First-principles data

[r2SCAN+rVV10] MgZrRhZn (No. 216), (110) surface plane, t_film = 9.1 Å: work function = 3.90 eV
[SCAN+rVV10] ZrInSeS (No. 160), (11-20) surface plane, t_film = 5.4 Å (remark: doubtful: it includes the strain energy of another functional's geometry): specific surface energy = 0.65 J/m²
[r2SCAN+rVV10] In4AlP3Sb2 (I-4m2), Ti substituting for In (next to 4 P), 1 in 12: substitutional energy = -0.14 eV
[DFT (LDA)] Sr2SnO4 (No. 138) (remark: doubtful: it includes the strain energy of another functional's geometry): ΔE_f = -2.81 eV per atom
[DFT (r2SCAN)] Hf2VS4Te2, P at the S position (next to 1 Hf and 2 V) in a sheet, substituted fraction x = 1/12: work function = 5.67 eV
[HISS+SOC] RaAgSF (No. 129), (100) surface plane, t_film = 4.3 Å: CBM depth below vacuum = 2.46 eV
[DFT (r2SCAN)] Hf5NbIn2 (C2/m), Mg substituting for In, 1 in 8: electronic density of states near the Fermi level (within about 0.4 eV) = 0.825 states/eV per atom
[DFT (r2SCAN)] MgHg3Se2Te2 (Cmm2), neutral Te-on-Se antisite, 32-atom cell, from the pure elements: ΔE_f = 0.28 eV
[hybrid DFT (HSE06)] SrRh6Ge3Si (No. 187), neutral C interstitial, supercell size: 33 atoms: electronic density of states near the Fermi level (within about 0.4 eV) = 0.266 states/eV per atom
[DFT-PBEsol] Ag2Cu2Al3 (No. 160), neutral Al vacancy (next to 6 Al and 6 Cu), supercell size: 28 atoms: electronic density of states near the Fermi level (within about 0.4 eV) = 0.309 states/eV per atom
[DFT (r2SCAN)] Li2InAlSe4 (No. 121): lattice constant a = 5.692 angstrom, c = 12.07 angstrom
[SOGGA] Sc5TiIn6 (No. 71), (001) surface plane, t_film = 19.9 Å (remark: doubtful: it includes the strain energy of another functional's geometry): specific surface energy = 1.15 J/m²
[DFT-PBEsol] BaMg2Ag2Ga2 (No. 166): electronic density of states near the Fermi level (within about 0.2 eV) = 0.555 states/eV per atom
[DFT (r2SCAN)] V5Ru2 (No. 12): lattice constant a = 9.469 angstrom, unit-cell edge length b = 2.963 angstrom, c = 6.638 angstrom, density ρ = 8.229 g/cc, mean nearest-neighbour (NN) spacing = 2.565 angstrom, interaxial angle β in the conventional cell = 98.19 deg
[sX-LDA] HfPd2Si2 (No. 139): calculated bandgap = 0.00 eV
[HSE06+D3(BJ)] Hf2Se3Te (No. 10), neutral Li interstitial, 24-atom cell, μ_i = μ_i(pure element) (remark: doubtful: it includes the strain energy of another functional's geometry): ΔE_f = -1.75 eV
[hybrid DFT (HSE06)] HfZr7N8O4 (No. 44): average bond length from Zr to its 5 closest atoms = 2.113 angstrom
[hybrid DFT (HSE06)] NaH3ZnO3 (No. 106), (110) surface plane, t_film = 7.6 Å: specific surface energy = 0.61 J/m²
[WC] Mo3WRh8 (No. 8): calculated bandgap = 0.00 eV
[DFT-PBEsol] Hf2Co6B (No. 225), (111) surface plane, t_film = 17.2 Å: electronic density of states near the Fermi level (within about 0.2 eV) = 0.895 states/eV per atom, near-E_F spin polarization = -27.56 %, maximum site-projected spin moment = 0.674 μB
[r2SCAN+D3(BJ)] Hf3Zr2SSe9 (No. 156), Cl at the Se position (site 1 of 9), substituted fraction x = 1/36: lattice constant a = 3.749 angstrom, c = 30.80 angstrom, average distance from the impurity site to the 3 nearest atoms = 2.690 angstrom, relative variation of the volume per atom = -0.383 %
[hybrid DFT (HSE06)] La2Au3ZnGa4 (No. 115), neutral Au vacancy (4-fold site), 30-atom cell, μ_i = μ_i(pure element) (remark: doubtful: it includes the strain energy of another functional's geometry): ΔE_f = 1.87 eV
[MS0] PtSnS (No. 29), (100) surface plane, t_film = 6.1 Å: calculated bandgap = 1.00 eV
[DFT-PBEsol] Fe4GaAl5 (No. 123), (110) surface plane, t_film = 8.2 Å: total magnetic moment per atom = 0.45 μB per atom
[DFT (r2SCAN)] ScTi2Co3 (No. 123): electronic density of states near the Fermi level (within about 0.4 eV) = 0.440 states/eV per atom, near-E_F spin polarization = 65.16 %, maximum site-projected spin moment = 1.310 μB
[PET-MAD-S 1.6 (machine-learned potential)] TiSnS3Se (No. 44), Te at the Se position, substituted fraction x = 1/6: substitutional energy = 0.55 eV
[MACE-MPA-0 (machine-learned potential)] Ga5As4Sb (No. 119), neutral As vacancy (site 1 of 2), 30-atom cell, μ_i = μ_i(pure element): ΔE_f = 2.82 eV
[DFT-PBEsol] Pt5PdCu6 (No. 10), Ag at the Pt position (next to 8 Cu and 4 Pt), substituted fraction x = 1/10: lattice constant a = 4.452 angstrom, unit-cell edge length b = 5.502 angstrom, c = 6.530 angstrom, average distance from the impurity site to the 12 nearest atoms = 2.677 angstrom, relative variation of the volume per atom = 0.322 %
[PET-MAD-S 1.6 (machine-learned potential)] BeZn3Se2S2 (No. 35): ΔE_f = -0.96 eV per atom
[hybrid DFT (HSE06)] SrPd2Ga (P63/mmc), neutral H interstitial, 32-atom cell, from the pure elements (remark: doubtful: it includes the strain energy of another functional's geometry): ΔE_f = -0.43 eV
[r2SCAN+rVV10] LiYS2 (No. 141), (100) surface plane, t_film = 10.8 Å: E_vac − E_VBM = 5.59 eV
[DFT-PBEsol] FeCoPt6 (Fm-3m): elastic constant C44 = 124.5 GPa, maximum site-projected spin moment = 3.199 μB, ν_VRH = 0.330, longitudinal sound speed in the polycrystalline material = 4.567 km s⁻¹, isotropic aggregate V_S = 2.302 km s⁻¹, Debye temperature derived from elastic moduli = 317.4 K